DFT results

Within optB88-vdW//rev-vdW-DF2, the reaction Ru(cymene)(chd)* → Ru(cyclo[CH2CHCHCHCHCH])(cymene)* + H* on Ru(0001) precovered with 10.1 H per nm² (1.59 nm² cell, chd: 1,3-cyclohexadiene, cymene: p-cymene) (remark: the same calculation in rev-vdW-DF2 missed its lab check on clean surfaces' barriers; the search may have missed a lower arrangement of the layer) is found to have an activation barrier from the adsorbed reactant of 0.62 eV and an energy of the transition state less that on the clean surface, both relative to the gas of 0.23 eV.
Within RPBE//rev-vdW-DF2, the dissociation of adsorbed CH<sub>3</sub>O into adsorbed CH<sub>3</sub> and O on Ir(111) is found to have an activation barrier from the adsorbed reactant of 1.41 eV.
the dissociation of adsorbed SiBr<sub>3</sub>CH<sub>3</sub> into adsorbed SiBr<sub>2</sub>CH<sub>3</sub> and Br on Mo(110) was studied in r2SCAN+rVV10//rev-vdW-DF2 (remark: the same calculation in rev-vdW-DF2 missed its lab check; further bonds break past the saddle), where its activation barrier from the adsorbed reactant equals 0.06 eV and its energy of the transition state relative to the gas-phase reactant equals -1.05 eV.
Within RPBE//rev-vdW-DF2, Ta(NH)F<sub>2</sub>(ads) → Ta(NH)F(ads) + F(ads) on ε-TaN(10-11) (N termination) (remark: an earlier saddle may be higher) is found to have an activation barrier from the adsorbed reactant of 0.69 eV.
Within rev-vdW-DF2, dissociation of adsorbed C<sub>2</sub>H<sub>2</sub> into 2 adsorbed CH on Co(0001) (remark: this method missed its lab check) is found to have an activation barrier from the adsorbed reactant of 1.21 eV and an energy of the transition state relative to the gas-phase reactant of -1.73 eV.
Within r2SCAN+rVV10//rev-vdW-DF2, the reaction MoO2Cl* → MoO2* + Cl* on Si-terminated Mo5Si3(110) (remark: the same calculation in rev-vdW-DF2 missed its lab check; the saddle is mainly another motion than the bond's breaking) is found to have an activation barrier from the adsorbed reactant of 0.84 eV.
Within r2SCAN+rVV10//rev-vdW-DF2, the reaction cyclo[C(CF3)CHC(CF3)OSiHO]* → SiHOC(CF3)(CHC(CF3)(O))* on Rh(111) (remark: the same calculation in rev-vdW-DF2 missed its lab check; the slab's lower magnetic state isn't used) is found to have an activation barrier from the adsorbed reactant of 0.52 eV.
Within rev-vdW-DF2, *SiH<sub>3</sub>N(CH<sub>3</sub>)<sub>2</sub> → *SiH<sub>2</sub>N(CH<sub>3</sub>)<sub>2</sub> + *H on CoSi<sub>2</sub>(111) (Si-terminated) (remark: this method missed its lab check; the saddle is mainly another motion than the bond's breaking) is found to have an activation barrier from the adsorbed reactant of 0.42 eV and an energy of the transition state relative to the gas-phase reactant of -0.58 eV.